Formula  Space group  Case  Method  Remark  Result
hydrogen-passivated (2×1) reconstruction of the germanium (001) surface, outside the reaction site  -  reaction PH2* + H* → PH* + H2(g) (elimination from an adsorbed fragment; the group's H leaves with the other site's H) at neighbouring atoms of two dimers in one row (Ge-PH2 and Ge-H), 2.56 nm² surface cell  RPBE//r2SCAN+rVV10  not checked against measurements; the path's product lies well above the lowest  reaction energy with products at infinite separation 1.77 eV
amorphous Ga-Zn mixed oxide with a molar Ga-to-Zn ratio of 1:1  -  O atom (bonded to 3 Ga; 3.63 Å from the defect) at interstitial H (charge +1; as a hydroxyl; nearest metals Ga at 2.4 Å, Zn at 2.6 Å, Zn at 2.6 Å, Ga at 2.6 Å and Zn at 2.7 Å)  r2SCAN  not checked against measurements; a learned potential made the glass; without the cell's charged background, about 0.2 eV higher per unit of positive charge; with the core hole its sign may differ  initial-state O 1s core-level binding energy shift relative to the O average in the defect-free film 0.50 eV; initial-state oxygen 1s core-electron binding energy minus that of the same atom without the defect 0.18 eV
the reaction Al(N(CH3)2)3* + Ni(tmeda)Cl2* → Al(N(CH3)2)3Cl* + Ni(tmeda)Cl* on Al-terminated Ni2Al3(10-11)  -  tmeda: tetramethylethylenediamine  r2SCAN+rVV10//rev-vdW-DF2  this method puts whole depositions too far uphill  ΔE_rxn (species adsorbed separately) -0.35 eV
the third intermediate in the aqueous cleavage of the Si-O bond of Si(CH3)2(OH)-OH (a cluster model of a low-k organosilicate) by water  -  3 further explicit waters, in pure water, associative path; at this point: adduct  ωB97M-V/SMD//B3LYP-D4  -  WBI of the Si–O bond to the leaving group 0.52; IAO charge on the central Si atom 1.68 e; IAO charge on the leaving O -0.93 e
hydroxylated monoclinic HfO2(-111), with 2.3 terminal OH and 2.3 bridging OH per nm²  -  N atom (bonded to 2 C and Si) of intact adsorbed SiH2(NMe2)2, coverage 0.76 per nm²  HSE06 ΔSCF on r2SCAN+rVV10 geometries  its lab check passed, but had no case like this; a bond of the surface opens  N 1s core-level binding energy (CLBE, from the surface's pre-adsorption vacuum level, aligned to one measured peak) 403.34 eV
α-quartz SiO2  P3221  Mg on Si's site next to interstitial Na, charge 0, spin 1/2, about C1 symmetry, nucleus: Mg with 4 O at 1.82 to 1.97 Å, part of the defect, 1.97 Å from the atom with the most spin  HSE06  the isotropic part lacks core polarization  ²⁵Mg HFC principal component Aii (smallest in magnitude) 3.50 MHz; ²⁵Mg HFC principal component Aii (middle in magnitude) 3.76 MHz; ²⁵Mg principal hyperfine coupling constant of largest magnitude 4.07 MHz
the aqueous conversion of [Ti(C2H3O3)(OH)(H2O)4]²⁺ (octahedral, singlet, ligand bound by 1 alcohol O, protonated at carboxyl O) to [TiO(C2H4O3)(H2O)4]²⁺ (octahedral, singlet, ligand bound by 1 carboxyl O, protonated at alcohol O and carboxyl O)  -  balanced by liquid water; ligand, in any protonation state: glycolate  ωB97M-V/SMD//B3LYP-D4 with 12 explicit outer waters and a learned potential's vibrations  not checked against measurements; unsure by about 10 kJ/mol  Gibbs energy change under standard-state conditions at 25 °C 12.0 kJ/mol
non-crystalline Al2O3 layer over a non-crystalline SiO2 underlayer  -  O atom (bonded to 3 Al at 1.80 to 1.81 Å; 2.7 Å from the defect's centre; 0.5 Å into the amorphous Al2O3 from the interface) at interstitial H (charge -1; 1.4 Å into the amorphous SiO2 from the interface) in a stack  HSE06 ΔSCF  atoms' shifts narrowly missed their lab check; one small model of the interface  O 1s binding energy shift relative to the average inside the defect-free amorphous Al2O3 -0.02 eV
zinc blende GaAs  -  V_Ga-B_Ga associate, charge -2, spin 1/2, about Cs symmetry, nucleus: As with 4 Ga at 2.45 to 2.48 Å, 3.97 Å from the atom with the most spin, mean of 2 alike  PBEsol on HSE06 geometries  -  ⁷⁵As nuclear quadrupole coupling constant 8.56 MHz; Voronoi spin population of the atom 0.042 electrons
an extra Ag atom in amorphous HfSiO4  -  charge 0, mean over cells  r2SCAN  a learned potential made the glass  atoms-in-molecules charge of Ag in the pre-migration state 0.31 e; total spin magnetic moment at the initial NEB endpoint 1 μ_B; minimum Ag–neighbour separation at the beginning of the migration path 2.47 angstrom; lattice strain energy of the amorphous network before the migration jump 1.07 eV
monoclinic (P21/c) ZrO2 with Y on 12.5% and Si on 6.25% of cation sites and compensating vacancies on 3.12% of O sites  -  zero external stress, random alloy modelled by one Zr26Y4Si2O62 SQS  r2SCAN+rVV10  the monoclinic phase is strongly distorted  mean qB(Zr) 2.68 e
non-crystalline In–Ga–Zn oxide with [In]:[Ga]:[Zn] = 1:4:1  -  Ga atom (bonded to 4 O; to 5 O without the defect; 3.21 Å from the defect) at an O vacancy (charge 0; the missing O was bonded to 1 In, 1 Ga and 1 Zn; nearest metals In at 2.3 Å, Zn at 2.3 Å, Ga at 2.6 Å, Ga at 2.6 Å and Zn at 3.2 Å)  r2SCAN  not checked against measurements; a learned potential made the glass; it may ionize in a larger cell; includes a lasting rearrangement of the glass; with the core hole its sign may differ  initial-state Ga 1s core-level binding energy shift relative to the Ga average in the defect-free film 0.07 eV; initial-state gallium 1s core-electron binding energy minus that of the same atom without the defect 0.15 eV
HfAl2O5 with an amorphous structure  -  one Ne atom, at one cell's bottleneck, in a ring of 4 Al, 1 Hf and 5 O atoms, centred 1.87 Å from the nearest atom of the undisturbed glass, closest contact Ne to O 2.19 Å, at the transition state  r2SCAN+rVV10  a learned potential made the glass; the top is approximate, as no saddle converged  largest harmonic wavenumber of the guest species with the host immobilized 440 cm^-1; harmonic wavenumber ν̃ of the 2nd highest guest mode in a rigid glass matrix 290 cm^-1
Al2O3 on Al0.25Ga0.75N(0001)  -  O vacancy (charge +2; 1.7 Å into the amorphous Al2O3 from the interface at the N face (000-1) of Al0.25Ga0.75N; nearest its centre are O at 1.4 Å, Al at 1.9 Å and Al at 2.1 Å) in a stack  PBEsol on HSE06 geometries  atoms' shifts narrowly missed their lab check; one small model of the interface; the glass has partly ordered; includes a wider rearrangement of the stack  defect-induced initial-state N 1s CLS of a single atom at 2.9 Å from the centre of the defect 0.70 eV; defect-induced initial-state N 1s CLS of a single atom at 3.0 Å from the centre of the defect 1.04 eV; defect-induced O 1s core-level binding energy shift (initial-state approximation, single atom at 3.1 Å from the defect centre, lower-valued of 2 groups there) 1.00 eV; initial-state O 1s core-electron binding energy shift (ΔCEBE) induced by the defect on one atom lying 3.1 Å from its centre, the higher in value of 2 classes at that radius 1.17 eV; defect-induced initial-state O 1s CLS of a single atom at 3.2 Å from the centre of the defect 0.86 eV; defect-induced initial-state Al 2p CLS of a single atom at 3.2 Å from the centre of the defect 0.86 eV
amorphous In-Zn mixed oxide with a molar In-to-Zn ratio of 5:1  -  O atom (neighbours In at 2.14 Å (which has 5 O), In at 2.18 Å (6 O), In at 2.18 Å (6 O), In at 2.37 Å (6 O); 3.35 Å from the defect) at an O vacancy (charge +2; the missing O was bonded to 2 In and 1 Zn; nearest metals Zn at 2.1 Å, In at 2.5 Å, In at 2.5 Å, Zn at 2.6 Å and In at 3.4 Å), smeared by 1 eV, energy axis anchored to the peak position measured for ZnO  r2SCAN with a full core hole  not checked against measurements; a learned potential made the glass  σ_peak (O K-edge absorption, 1st of 3 peaks) 1.00 Mb; maximum cross-section σ_max of O K-edge absorption peak 2 of 3 0.75 Mb; O K-edge XAS peak height (absolute cross section, 3rd of 3 peaks) 0.35 Mb
Sc–O bond cleavage in Sc(OH)2(H2O)-OSc(OH)2(H2O) (a cluster model of Sc2O3) by HF2⁻ in aqueous solution  -  with 3 extra explicit water molecules and 1 M etchant, route where the new group first attaches to the metal  PBE0-D3(BJ)/SMD//B3LYP-D4  this method missed its lab check; the metal has fewer neighbors than in many solids, so may react far more easily than its film; the metal may hold too few waters; ωB97M-V's barriers on metals are below measured ones; forms with a further bridge, which can be much lower, were left out  log10 of the pseudo-first-order Eyring rate constant per bond in s⁻¹ at 25 °C and 1 mol/L etchant 4.1